{"formula": "amorphous Ga-Zn oxide (Ga:Zn = 1:5)", "case": "O atom (bonded to 4 Zn; 2.77 Å from the defect) at interstitial H (charge -1; as H on metal; nearest metals Zn at 1.6 Å, Zn at 1.7 Å, Zn at 3.2 Å, Zn at 3.2 Å and Zn at 3.2 Å)", "xc": "DFT (r2SCAN)", "remark": "not checked against measurements; a learned potential made the glass; usually not the lowest form at this charge; without the cell's charged background, about 0.2 eV higher per unit of positive charge; with the core hole its sign may differ", "O 1s BE shift (initial state only) vs. mean O BE of the defect-free film [eV]": 0.28, "initial-state O 1s core-level binding energy shift relative to the same atom in the defect-free structure [eV]": -0.35}
{"formula": "amorphous indium gallium zinc oxide with an atomic ratio of In:Ga:Zn = 2:1:1", "case": "O atom (bonded to 1 In, 2 Ga and 1 Zn; 3.55 Å from the defect) at interstitial H (charge -1; as a hydroxyl; nearest metals In at 2.5 Å, Zn at 2.6 Å, Ga at 2.6 Å, In at 2.6 Å and In at 3.0 Å)", "xc": "DFT (r2SCAN)", "remark": "not checked against measurements; a learned potential made the glass; it may ionize in a larger cell; metals trap two of the electrons, and in HSE06 such forms are almost never as stable as charge +1; includes a lasting rearrangement of the glass; without the cell's charged background, about 0.2 eV higher per unit of positive charge; with the core hole its sign may differ", "O 1s BE shift (initial state only) vs. mean O BE of the defect-free film [eV]": 0.28, "initial-state O 1s core-level binding energy shift relative to the same atom in the defect-free structure [eV]": -0.41}
{"formula": "amorphous InGaZnO4", "case": "O atom (bonded to 1 In, 1 Ga and 2 Zn; 2.74 Å from the defect) at an O vacancy holding two H (charge 0; as two H on metals; the missing O was bonded to 1 Ga and 2 Zn; nearest metals Zn at 1.5 Å, Zn at 2.7 Å, Zn at 2.8 Å, Zn at 3.5 Å and Ga at 3.5 Å)", "xc": "DFT (r2SCAN)", "remark": "not checked against measurements; a learned potential made the glass; the structure isn't a minimum in HSE06; includes a lasting rearrangement of the glass; with the core hole its sign may differ", "O 1s BE shift (initial state only) vs. mean O BE of the defect-free film [eV]": 0.55, "initial-state O 1s core-level binding energy shift relative to the same atom in the defect-free structure [eV]": 0.02}
{"formula": "indium zinc oxide (amorphous, 1 In per 5 Zn)", "case": "O atom (bonded to 2 In and 2 Zn; 3.14 Å from the defect) at interstitial H (charge -1; as a hydroxyl; nearest metals Zn at 2.4 Å, Zn at 2.5 Å, In at 2.6 Å, Zn at 2.7 Å and In at 2.9 Å)", "xc": "DFT (r2SCAN)", "remark": "not checked against measurements; a learned potential made the glass; it may ionize in a larger cell; metals trap two of the electrons, and in HSE06 such forms are almost never as stable as charge +1; without the cell's charged background, about 0.2 eV higher per unit of positive charge; with the core hole its sign may differ", "O 1s BE shift (initial state only) vs. mean O BE of the defect-free film [eV]": -0.44, "initial-state O 1s core-level binding energy shift relative to the same atom in the defect-free structure [eV]": -0.03}
{"formula": "amorphous indium gallium zinc oxide with an atomic ratio of In:Ga:Zn = 1:1:2", "case": "O atom (bonded to 1 In, 1 Ga and 1 Zn; 2.86 Å from the defect) at interstitial H (charge +1; as a hydroxyl; nearest metals Zn at 2.3 Å, Zn at 2.5 Å, Ga at 2.5 Å, In at 2.9 Å and Ga at 3.0 Å)", "xc": "DFT (r2SCAN)", "remark": "not checked against measurements; a learned potential made the glass; without the cell's charged background, about 0.2 eV higher per unit of positive charge; with the core hole its sign may differ", "O 1s BE shift (initial state only) vs. mean O BE of the defect-free film [eV]": -0.30, "initial-state O 1s core-level binding energy shift relative to the same atom in the defect-free structure [eV]": -0.11}
{"formula": "amorphous In-Ga-Zn oxide (In:Ga:Zn = 1:3:2)", "case": "O atom (neighbours Ga at 1.89 Å (which has 3 O), Zn at 1.98 Å (4 O), Zn at 2.06 Å (5 O), Zn at 2.08 Å (5 O); 2.72 Å from the defect) at an O vacancy (charge 0; the missing O was bonded to 3 Ga; nearest metals Ga at 1.4 Å, Ga at 1.6 Å, Ga at 3.3 Å, Zn at 3.3 Å and Zn at 3.3 Å)", "xc": "DFT (r2SCAN)", "remark": "not checked against measurements; a learned potential made the glass; with the core hole its sign may differ", "O 1s BE shift (initial state only) vs. mean O BE of the defect-free film [eV]": -0.23, "initial-state O 1s core-level binding energy shift relative to the same atom in the defect-free structure [eV]": 0.41}
{"formula": "amorphous indium gallium zinc oxide with an atomic ratio of In:Ga:Zn = 2:3:1", "case": "O atom (bonded to 3 Ga; 2.94 Å from the defect) at interstitial H (charge -1; as H on metal; nearest metals Ga at 1.5 Å, Ga at 1.9 Å, Ga at 3.1 Å, Ga at 3.6 Å and In at 3.8 Å)", "xc": "DFT (r2SCAN)", "remark": "not checked against measurements; a learned potential made the glass; usually not the lowest form at this charge; includes a lasting rearrangement of the glass; without the cell's charged background, about 0.2 eV higher per unit of positive charge; with the core hole its sign may differ", "O 1s BE shift (initial state only) vs. mean O BE of the defect-free film [eV]": 0.30, "initial-state O 1s core-level binding energy shift relative to the same atom in the defect-free structure [eV]": -0.35}
{"formula": "amorphous In-Ga-Zn oxide (In:Ga:Zn = 1:3:6)", "case": "O atom (bonded to 1 Ga and 2 Zn; 2.88 Å from the defect) at interstitial H (charge -1; as H on metal; nearest metals Ga at 1.6 Å, Ga at 2.3 Å, Zn at 2.6 Å, Zn at 3.1 Å and Zn at 3.3 Å)", "xc": "DFT (r2SCAN)", "remark": "not checked against measurements; a learned potential made the glass; usually not the lowest form at this charge; without the cell's charged background, about 0.2 eV higher per unit of positive charge; with the core hole its sign may differ", "O 1s BE shift (initial state only) vs. mean O BE of the defect-free film [eV]": 0.25, "initial-state O 1s core-level binding energy shift relative to the same atom in the defect-free structure [eV]": -0.09}